InP, phosphorus-on-indium antisite defect adjacent to magnesium on the indium site (PIn–MgIn), charge 0, C1 symmetry, local vibrational mode: the 5th highest of 12 found about its light atoms, mostly of atoms other than the defect's P and Mg, in a phonon gap
functional: r2SCAN
remark: its lab check passed, but had no case like this; further local modes may be missing
isotope shift of the harmonic wavenumber (²⁶Mg in place of ²⁴Mg at the defect's Mg): -0.4 cm-1

a-Ga-Zn-O (cation ratio Ga:Zn = 1:2), Zn atom (bonded to 4 O; 3.18 Å from the defect) at an O vacancy holding one H (charge -1; as H on metal; the missing O was bonded to 1 Ga and 2 Zn; nearest metals Zn at 1.3 Å, Zn at 2.0 Å, Ga at 2.7 Å, Ga at 3.2 Å and Ga at 3.4 Å)
functional: LAK on r²SCAN geometries
remark: such values missed their lab check; a learned potential made the glass; metals trap two of the electrons, and in HSE06 such forms are almost never as stable as charge +1; the sign means little, as η is near 1
quadrupole coupling C_Q of ⁶⁷Zn: -13.0 MHz

the reaction Hf(CH3O)(MeCp)2(CH3)* → Hf(cyclo[C(CH2)CHCHCHCH])(CH3O)(MeCp)(CH3)* + H* on Si-terminated HfSi(210) (axes b < c < a)
functional: optB88-vdW//rev-vdW-DF2
remark: this method puts whole depositions too far uphill; an adsorbate's ring lies on the surface, and has nearly left its metal
reaction energy (each species adsorbed separately): 0.12 eV

H-doped Σ13 (510)[001] symmetric tilt GB in fcc Cu, interstitial dopant, areal concentration 1.02×10¹⁸ m⁻²
functional: LAK + Landauer transport
remark: the same calculation in r2SCAN missed its lab check on pure metals' clean boundaries; may not be converged
specific resistance added to the clean boundary's: 0.026 fΩ m²
specific resistance: 0.141 fΩ m²
mean electron reflection probability: 13.7 %
Landauer conductance per area: 0.9713 ×10¹⁵ S/m²

polar orthorhombic (Pca21) HfO2 with Eu on 6.25% of the cation sites and compensating vacancies on 1.56% of the O sites, stress-free, one quasi-random Hf30Eu2O63 cell, uniform polarization reversal with oxygen crossing the cation planes, through Pbcm
functional: HSE06 on r²SCAN+rVV10 geometries
remark: 4f levels left out
theoretical band gap (at the transition state): 4.86 eV

amorphous HfO2/amorphous InGaZn4O7 heterostructure, O atom (bonded to 1 H at 0.98 Å, 1 Ga at 1.99 Å and 1 In at 2.20 Å; bonded to the added H; 5.3 Å into the amorphous InGaZn4O7 from the interface) at Al on Zn's site with added H (charge +2; 3.6 Å into the amorphous InGaZn4O7 from the interface) in a stack
functional: PBEsol ΔSCF on HSE06 geometries
remark: atoms' shifts narrowly missed their lab check; one small model of the interface
core-level O 1s binding-energy shift (relative to the mean line inside the amorphous InGaZn4O7 without the defect): 1.71 eV
initial-state part of the O 1s shift (relative to the mean line inside the amorphous InGaZn4O7 without the defect): 1.00 eV
final-state (screening) part of the O 1s shift (relative to the mean line inside the amorphous InGaZn4O7 without the defect): 0.71 eV

AlN, strontium on the aluminum site (SrAl), charge +2, spin 3/2, about Cs symmetry, nucleus: Sr with 5 N at 2.26 to 2.93 Å, part of the defect, 2.3 Å from the atom with the most spin
functional: r²SCAN on HSE06 geometries
remark: the ground state is unsure; rough, as it's sensitive to the k-mesh; the isotropic part lacks core polarization
isotropic ⁸⁷Sr hyperfine coupling a: -34.2 MHz
axial ⁸⁷Sr hyperfine coupling b (A∥ = a + 2b): 2.35 MHz

decomposition step of surface-bound cyclic CCH2CH2CHCHCHCH2CH to cyclic CCH2CH2CCHCH2CHCH plus adsorbed H on Ir(100)
functional: harmonic transition-state theory on optB88-vdW//rev-vdW-DF2
remark: the same calculation in rev-vdW-DF2 missed its lab check on barriers
log10 of the forward rate constant in s⁻¹ (200 °C): 9.0
log10 of the forward rate constant in s⁻¹ (300 °C): 9.6
log10 of the forward rate constant in s⁻¹ (400 °C): 10.1
log10 of the backward rate constant in s⁻¹ (300 °C, per site at unit coverages): 7.1

trigonal Ta2C (space group P-3m1), B at a vacancy trap on the Ta sublattice
functional: RPBE on rescaled r²SCAN geometries
remark: not checked against measurements
log10 of the vacancies per host atom needed to trap half of the B (100 °C): -17.3
log10 of the vacancies per host atom needed to trap half of the B (400 °C): -10.1
log10 of the vacancies per host atom needed to trap half of the B (800 °C): -6.7

one Si atom on free-standing pristine graphene, where it lands
functional: r²SCAN+rVV10
harmonic wavenumber of the guest with the sheet held still (highest mode): 175 cm-1
harmonic wavenumber of the guest with the sheet held still (2nd highest mode): 114 cm-1

theta-Al2O3 (space group C2/m), nitrogen on the oxygen site adjacent to gallium on the aluminum site (NO–GaAl), charge 0, spin 1/2, on the Al site with 4 O at a mean 1.77 Å and the O site with 3 Al at a mean 1.79 Å, about C1 symmetry, nucleus: Al with 3 O at 1.75 to 1.79 Å and 1 N at 1.82 Å, 1.82 Å from the atom with the most spin
functional: r²SCAN on HSE06 geometries
remark: the isotropic part lacks core polarization
isotropic ²⁷Al hyperfine coupling a: -36.2 MHz
axial ²⁷Al hyperfine coupling b (A∥ = a + 2b): -0.66 MHz

O_i near the interfaces of the HfO2/SiO2/Si(110) stack, d = 1.1 Å into a-SiO2 from interface #1, Si(110) (upper face)/SiO2, CN = 2 (to Si) for q = 0, CN = 2 (to Si) for q = -2
functional: HSE06
remark: one site in one model; one charge is only metastable; its rebonding leaves an atom further out short of a bond; the defect moves or rebonds away from this site; this method missed its lab check
transition level above valence band of Si (0/-2): 2.64 eV
transition level below conduction band of Si (0/-2): -1.52 eV
transition level above valence band of amorphous SiO2 (0/-2): 6.22 eV
transition level below conduction band of amorphous SiO2 (0/-2): 1.25 eV
transition level above valence band of amorphous HfO2 (0/-2): 5.50 eV
transition level below conduction band of amorphous HfO2 (0/-2): 0.06 eV

oxygen vacancy in amorphous In–Y–O (In:Y = 5:1), averaged over sites
functional: HISS
remark: a learned potential made the glass; leaves out levels buried in the valence band, so may be too shallow; some of its traps are shallow in r2SCAN, and may ionise in a larger cell
filled Kohn-Sham defect level relative to the conduction band minimum (charge 0): -1.35 eV

amorphous In2O3, In atom (neighbours O at 2.04, 2.07, 2.19, 2.19 and 2.30 Å; nearest metal In at 3.01 Å; 3.29 Å from the defect) at an O vacancy (charge +2; the missing O was bonded to 3 In; nearest metals In at 2.3 Å, In at 2.4 Å, In at 3.3 Å, In at 3.4 Å and In at 4.0 Å)
functional: r2SCAN
remark: such values missed their lab check, which had only other elements; a learned potential made the glass; includes a lasting rearrangement of the glass
quadrupole coupling C_Q of ¹¹⁵In: 288 MHz
field-gradient asymmetry η: 0.83

am-InGaZnO4 with a surface OH concentration of 6.9 per nm², surface Ga atom (bonded to 3 O, and to N of the adsorbate; 0.9 Å below the adsorbate-free surface's top heavy atom) beside reacted Hf(NEtMe)4 (turned into C12H33HfN4 (with H from the slab, on Ga and O)), surface coverage 0.43 nm⁻²
functional: HSE06 ΔSCF on r²SCAN+rVV10 geometries
remark: its lab check passed, but had no case like this; one small patch, and a learned potential made the glass; the surface is metastable, as it has a lower form; other products may be lower
core-level Ga 2p3/2 binding-energy shift (relative to the substrate's own line): 0.20 eV

polar orthorhombic (Pca21) ZrO2 with Mg on 6.25% of the cation sites and W on 6.25% of the cation sites, zero pressure, single Zr28Mg2W2O64 SQS realization, uniform (no nucleation or domain walls) switching via Pbcm with through-plane O displacement past the cations
functional: r2SCAN
remark: the same calculation in r2SCAN+rVV10 missed its lab check; real films switch at far lower fields
intrinsic coercive field from the path's steepest slope (forward): 14.4 MV/cm
intrinsic coercive field from the path's steepest slope (backward): 13.5 MV/cm

monoclinic HfO2, silicon on the hafnium site adjacent to scandium on the hafnium site (SiHf–ScHf), charge 0, spin 1/2, about C1 symmetry, nucleus: Hf with 7 O at 2.03 to 2.25 Å, 2.21 Å from the atom with the most spin
functional: DD-PBE0 on HSE06 geometries
remark: a lower, rearranged state exists; the isotropic part lacks core polarization
isotropic ¹⁷⁷Hf hyperfine coupling a: -21.3 MHz
axial ¹⁷⁷Hf hyperfine coupling b (A∥ = a + 2b): -0.66 MHz

hydroxylated (010) face of beta-Ga2O3 bearing 5.8 terminal and 5.8 bridging OH groups per square nanometer, surface O atom (bonded to H and Ga, and to Zr of the adsorbate; accepting an H bond from O; 0.5 Å below the adsorbate-free surface's top heavy atom) beside the adsorbed product of the step O-H* + ZrCp(NMe2)3 → O-Zr(C5H5)(NMe2)2* + HNMe2, surface coverage 0.73 nm⁻²
functional: r²SCAN+rVV10
remark: the product may have lower forms
bond length O-H: 0.96 Å
bond length O-Ga: 2.05 Å
bond length O-Zr (to the adsorbate): 2.29 Å
hydrogen-bond length from H to its acceptor (accepted from O): 1.43 Å

bare m-ZrO2(-111) surface, surface O atom (bonded to 2 Zr, and to C of the adsorbate; 0.1 Å above the adsorbate-free surface's top heavy atom) beside intact adsorbed CoCp(CO)2, surface coverage 0.75 nm⁻²
functional: r²SCAN+rVV10
shortest bond length O-Zr: 2.14 Å
longest bond length O-Zr: 2.36 Å
bond length O-C (to the adsorbate): 1.34 Å

Ar solute atom at the [1-10]-axis Σ3 symmetric tilt CSL boundary on the (111) plane of bcc Mo, lowest-energy site, one solute atom per 0.69 nm²
functional: r2SCAN
shortest Ar-Mo distance from the solute: 2.53 Å
Bader charge of the Ar solute: -0.25 e
Voronoi volume of the Ar solute: 18.0 Å³

gaseous CoCl2(thf), name: dichloro(tetrahydrofuran)cobalt
functional: B2GP-PLYP-D3(BJ)//ωB97X-D3(BJ)
remark: not checked against measurements
vertical ionization energy: 9.42 eV
adiabatic ionization energy: 8.90 eV
vertical electron affinity: 1.48 eV
adiabatic electron affinity (the anion is in loosely held pieces): 1.96 eV
anion vertical detachment energy (the anion is in loosely held pieces): 3.14 eV

wurtzite ZnS with Cd on 4.17% of the cation sites, stress-free, one quasi-random Zn46Cd2S48 cell
functional: HSE06 on r²SCAN+rVV10 geometries
remark: this method missed its lab check
theoretical band gap (counting any defect levels): 3.41 eV

the gas-phase protolysis NbI5 + CH3CH(CH3)OH → Nb(CH3CH(CH3)O)I4 + HI
functional: PW6B95-D3(BJ)//ωB97X-D3(BJ)
remark: the same calculation in ωB97M-V missed its lab check on transition metals' reaction enthalpies
reaction enthalpy at 298 K: -43.7 kJ/mol

reaction SiH3Cl* → SiH3* + Cl* on Si-terminated MnP-type RhSi(011) (axes b < a < c) precovered with 8.8 Cl per nm², slab cell with a surface area of 1.58 nm²
functional: rev-vdW-DF2
Si-Cl distance in the transition state (breaking bond): 2.36 Å
magnitude of the transition state's imaginary frequency (rigid slab): 217 cm-1
net Bader charge on the adsorbate in the transition state: 0.02 e
zero-point correction to the forward barrier: -0.04 eV

heavily carbon-doped InN (P63mc, 6.25% of the indium replaced, 2.0×10²¹ dopant atoms/cm³), dopants neutral and periodically arranged, cell fixed at undoped r2SCAN, Wyckoff site symmetry m, no SOC
functional: r2SCAN
remark: the same calculation in HSE06 missed its lab check; the host is distorted throughout the cell; the Fermi level is uncertain
Fermi level above the valence band edge: 1.751 eV
rise of the absorption edge: 1.950 eV

surface reaction HCOOH(ad) → CHOH(ad) + O(ad) on ethylbenzene-modified Ru(10-15) (1.8 molecules nm⁻²), 1.69 nm² cell, PhEt: ethylbenzene
functional: rev-vdW-DF2
remark: this method missed its lab check on clean surfaces' barriers
reverse activation barrier from the separately adsorbed products: 1.47 eV

solid Hg(SiMe3)2, molecular crystal, space group Ccce, 4 formula units per primitive cell
functional: r²SCAN-D4//rev-vdW-DF2
remark: the same calculation in rev-vdW-DF2 missed its lab check on differences between like compounds; melting and decomposition are ignored; this method overstates metal-organics' vapor pressures, on average over tenfold; a very soft mode may overstate the entropy and pressure
log10 of the vapor pressure in Pa (25 °C): 1.0
log10 of the vapor pressure in Pa (75 °C): 3.1
log10 of the vapor pressure in Pa (125 °C): 4.6
sublimation temperature at a vapor pressure of 1 Torr: 324 K

gaseous SeCl(OMe), name: chloro(methoxo)selenium
functional: G0W0@ωB97X-D3(BJ)//ωB97X-D3(BJ)
binding energy of occupied level 7 (counted from the highest, with levels of like energy grouped): 15.9 eV
binding energy of occupied level 8 (counted from the highest, with levels of like energy grouped): 16.3 eV
binding energy of occupied level 9 (counted from the highest, with levels of like energy grouped): 16.5 eV

near-interface Si dangling bond backed by three O, SiO2 on Si(001), 3.1 Å into the amorphous SiO2 from interface 1, total charge 0, reaction: Si• + NH3 → Si-NH2 + H
functional: r²SCAN+rVV10
remark: one path at one site in one model; the bonds that change differ from those named; the products have a lower arrangement; not checked against measurements
energy of the final state relative to the neutral dangling bond alone and NH3 in the gas: -0.58 eV

Si(100)-(2×1), with one NH2 and one H on each dimer, and every NH2 on the same side of the row, band of the wag of NH2 bonded to Si (2 modes per cell) at the reacting site after the step N-H* + HfCl4 → N-HfCl3* + HCl, 1.2 nm² cell
functional: r²SCAN+rVV10
remark: the product may have lower forms
share of the named motion in the band: 78 %

interstitial hydrogen in amorphous indium tin oxide (In:Sn = 1:1), averaged over sites
functional: HSE06
remark: a learned potential made the glass; not checked against measurements; the RPA puts such levels lower in energy; some of its traps are shallow in r2SCAN, and may ionise in a larger cell
transition level below conduction band (+1/-1): -0.94 eV
transition level below conduction band (+1/-1, after any downhill hop at each charge): -0.97 eV

gas-phase silylation Pt(CH3)3Cp + SiH4 → Pt(SiH3)(CH3)3 + CpH
functional: ωB97X-D3(BJ)
remark: a species has a lower, rearranged form
reaction entropy at 298 K and 1 bar: 43.0 J/(mol K)